trigonal TaNb3Se8 [P-3m1] by HSE12s (remark: doubtful: it includes the strain energy of another functional's geometry) => energy of mixing from TaSe2 and NbSe2 in the P-3m1 structure -1.742 meV/atom